| formula | symmetry | case | method | remark | result |
|---|---|---|---|---|---|
| tin zinc oxide (SnZnO2) | - | freestanding sheet | PBEsol+D3(BJ) | doubtful | ionization potential 6.35 eV |
| cobalt iron fluoride (CoFeF4) | Cmmm | - | PBEsol+U | - | magnetic moment 0.17 μB/atom |